Calculated properties

At the HSE06 level, MoReTe4 [Pmmn] shows a calculated bandgap of 0.00 eV.